* PbAlF7 (Imma): r2SCAN average voltage vs. Li down to 1.5 V 3.83 V, specific capacity for lithium down to 1.5 V 292 mAh/g, relative volume change upon reaction with lithium down to 1.5 V 5 %
* Ca2Bi2(PO4)3Cl (P1): r²SCAN+rVV10 average voltage vs. Li down to 1.5 V 2.68 V, specific capacity for lithium down to 1.5 V 196 mAh/g, relative volume change upon reaction with lithium down to 1.5 V 10 %, proportion of total capacity available from complete Bi reduction 100 %
* Ni₃(PO₄)₂ (P2₁/c): r²SCAN+U average voltage vs. Li down to 1.5 V 2.77 V, specific capacity for lithium down to 1.5 V 439 mAh/g, relative volume change upon reaction with lithium down to 1.5 V 20 %, proportion of total capacity available from complete Ni reduction 100 %
* SnF₄ (I4/mmm): r2SCAN average voltage vs. Li down to 1.5 V 3.06 V, specific capacity for lithium down to 1.5 V 551 mAh/g, relative volume change upon reaction with lithium down to 1.5 V 51 %
* CaFe₃Ti₄O₁₂ (Im3̄): r²SCAN+U average voltage vs. Li down to 1.5 V 2.15 V, specific capacity for lithium down to 1.5 V 272 mAh/g, relative volume change upon reaction with lithium down to 1.5 V 20 %, proportion of total capacity available from complete Fe reduction 100 %
* rodolicoite (FePO₄): r²SCAN+U average voltage vs. Li down to 1.5 V 2.70 V, specific capacity for lithium down to 1.5 V 533 mAh/g, relative volume change upon reaction with lithium down to 1.5 V 7 %, proportion of total capacity available from complete Fe reduction 100 %
* Sn₂(PO₄)Cl (Ama2): r²SCAN+rVV10 average voltage vs. Li down to 1.5 V 2.52 V, specific capacity for lithium down to 1.5 V 291 mAh/g, relative volume change upon reaction with lithium down to 1.5 V 29 %, proportion of total capacity available from complete Sn reduction 100 %
* LiMn2F9 (P321): r2SCAN average voltage vs. Li down to 1.5 V 3.03 V, specific capacity for lithium down to 1.5 V 745 mAh/g, relative volume change upon reaction with lithium down to 1.5 V 24 %
* SnPO3Cl3 (P-1): r2SCAN average voltage vs. Li down to 1.5 V 2.74 V, specific capacity for lithium down to 1.5 V 463 mAh/g, relative volume change upon reaction with lithium down to 1.5 V -4 %, proportion of total capacity available from complete Sn reduction 76 %